Compound  Symmetry  Case  Theory  Energy relative to the unstrained cell [meV/atom]  Uniaxial stress, positive in tension [GPa]
ordered MgS0.25Se0.5Te0.25  P-4m2  uniaxial [110] strain of -1.6%  PET-OMat-S (machine-learned potential)  0.588  -0.429